Within LDA, CrMoIr₂ (P2/m) (remark: doubtful: it includes the strain energy of another functional's geometry) is found to have a formation energy of -0.3 eV per atom.
Within r2SCAN+rVV10, Pb2CdSn2S5 (R3m) (remark: doubtful: it includes the strain energy of another functional's geometry) is found to have a formation energy of -0.6 eV per atom.
Ag₉Au (Pmmm) was studied in r2SCAN, where its formation energy equals 0.0 eV per atom.
Within MACE-MPA-0 (machine-learned potential), Ni₂CuAl₃ (P3m1) is found to have a formation energy of -0.2 eV per atom.
C₄₂F₂₈ (P1̄) was studied in SOGGA (remark: doubtful: it includes the strain energy of another functional's geometry), where its formation energy equals -0.6 eV per atom.
Within RPA@r2SCAN, Pd₂BiTe (P6̄m2) is found to have a formation energy of -0.4 eV per atom.
Within r2SCAN, Pb₂Hg₂S₃Se (R3m) (remark: doubtful: it includes the strain energy of another functional's geometry) is found to have a formation energy of -0.3 eV per atom.
Co2GeSi (Pmma) was studied in SevenNet-l3i5 (machine-learned potential), where its formation energy equals -0.2 eV per atom.